## Ga4S3Se (space group P3m1, No. 156), Cl(S) center (site 2 of 3), 1 out of 12
PBE+D3(BJ) results
a-axis length: 3.661 angstrom
unit-cell edge length c: 15.57 angstrom
⟨dNN⟩ (dopant site, 3-fold coordination): 2.573 angstrom
change in average atomic volume: 0.527 %

## Hf2Ti3N5 (space group I4/mmm), O substituting for N (next to 1 Hf and 5 Ti), 10% O
PBEsol results
a-axis length: 3.078 angstrom
unit-cell edge length c: 21.64 angstrom
⟨dNN⟩ (dopant site, 6-fold coordination): 2.178 angstrom
change in average atomic volume: 0.135 %

## yttrium lutetium oxide YLuO3 (space group P3m1, No. 156), Zr(Lu) center (site 1 of 3), 16.7% Zr-doped
PBE results
a-axis length: 3.632 angstrom
unit-cell edge length c: 17.53 angstrom
⟨dNN⟩ (dopant site, 7-fold coordination): 2.315 angstrom
change in average atomic volume: -0.604 %

## rubidium hafnium oxide Rb2Hf2O5 (space group P4/mmm, No. 123), Ba(Rb) center (20-fold site), 1 out of 8
PBE results
a-axis length: 4.094 angstrom
unit-cell edge length c: 9.029 angstrom
⟨dNN⟩ (dopant site, 20-fold coordination): 3.209 angstrom
change in average atomic volume: 0.250 %

## calcium gold arsenide Ca2AuAs (space group Immm, No. 71), at a (110) biaxial strain of -3%, indices referred to the ordered structure's axes
PBEsol results
a-axis length: 4.904 angstrom
b: 5.171 angstrom
unit-cell edge length c: 6.936 angstrom

## BiSbTe3 (space group R3m, No. 160)
PBE+D3(BJ) results
a-axis length: 4.330 angstrom
unit-cell edge length c: 30.06 angstrom
density: 7.280 g/cc
mean nearest-neighbour distance: 3.063 angstrom
average layer spacing d_avg: 10.02 angstrom

## InSbSeTe2, two-dimensional (2D) nanosheet
PBEsol results
a-axis length: 4.164 angstrom
mean nearest-neighbour distance: 2.875 angstrom
thickness between the outermost atoms: 6.890 angstrom
mean bond length at the Se site for 3-fold coordination: 2.799 angstrom

## Al3NP2 (space group P3m1, No. 156)
r2SCAN results
a-axis length: 3.610 angstrom
unit-cell edge length c: 8.957 angstrom

## P2SiZn (space group P3m1, No. 156)
PBEsol results
a-axis length: 3.747 angstrom
unit-cell edge length c: 6.214 angstrom
density: 3.415 g/cc
mean nearest-neighbour distance: 2.252 angstrom
smallest interatomic separation: 2.189 angstrom
measured: P2SiZn (I-42d): density = 3.39 g/cm³ (X-ray)

## As4HfMg2Si (space group I-4, No. 82), Ga(Si) center, 1 out of 4
PBEsol results
a-axis length: 5.887 angstrom
unit-cell edge length c: 11.78 angstrom
⟨dNN⟩ (dopant site, 4-fold coordination): 2.454 angstrom
change in average atomic volume: 0.617 %

## AlAsIn3Sb3 (space group Pmmm, No. 47), Cd(In) center (site 2 of 2), 8.33% Cd-doped
PBE results
a-axis length: 4.051 angstrom
b: 5.908 angstrom
unit-cell edge length c: 8.854 angstrom
⟨dNN⟩ (dopant site, 6-fold coordination): 3.059 angstrom
change in average atomic volume: -0.111 %

## WC-type TaC (space group P-6m2), O substituting for C, 1 in 18
PBE results
a-axis length: 3.048 angstrom
unit-cell edge length c: 2.886 angstrom
⟨dNN⟩ (dopant site, 6-fold coordination): 2.331 angstrom
change in average atomic volume: -0.171 %

## Hf2ZrSe6 (space group P-3m1), In substituting for Zr, 1 in 4
PBE+D3(BJ) results
a-axis length: 3.736 angstrom
unit-cell edge length c: 18.02 angstrom
⟨dNN⟩ (dopant site, 6-fold coordination): 2.744 angstrom
change in average atomic volume: -0.302 %

## yttrium silver oxide YAgO2 (space group P6_3/mmc, No. 194), Cl(O) center, 1 out of 16
PBEsol results
a-axis length: 3.517 angstrom
unit-cell edge length c: 12.26 angstrom
⟨dNN⟩ (dopant site, 4-fold coordination): 2.711 angstrom
change in average atomic volume: 1.820 %

## As4Be2GeSi (space group I-4, No. 82)
PBE results
a-axis length: 5.409 angstrom
unit-cell edge length c: 10.85 angstrom

## Sn2Si3Ge5 (space group Cm), As substituting for Ge (site 2 of 5), 1 in 15
r2SCAN results
a-axis length: 7.127 angstrom
b: 4.107 angstrom
unit-cell edge length c: 16.79 angstrom
⟨dNN⟩ (dopant site, 4-fold coordination): 2.573 angstrom
change in average atomic volume: 0.843 %